CoZrP in No. 194; r2SCAN; D(EF): 0.62 per eV per atom
SnPd₁₄Cr in No. 123; r2SCAN; D(EF): 1.26 per eV per atom
ScCo2Ga3 in Cmcm; r2SCAN; D(EF): 0.48 per eV per atom
Tl₂Te₂Se₃ in No. 12; r2SCAN+rVV10; D(EF): 0.30 per eV per atom
CsAuAmSe3 in Cmcm; r2SCAN+rVV10; D(EF): 0.39 per eV per atom
GaCu₄Pt in No. 164; r2SCAN; D(EF): 0.32 per eV per atom
In₂Ir₂CoFeTi₂ in No. 115; r2SCAN; D(EF): 0.45 per eV per atom
RhMn₂V₃ in No. 123; r2SCAN; D(EF): 0.62 per eV per atom
Bi₃Zr₁₂Hf in No. 47; r2SCAN; D(EF): 1.21 per eV per atom
Ta₂Y₂C₃ in No. 12; r2SCAN; D(EF): 0.35 per eV per atom
Be₄TcTi in No. 216; r2SCAN; D(EF): 0.61 per eV per atom
La6BiAs2S3 in C2/m; r2SCAN+rVV10; D(EF): 0.39 per eV per atom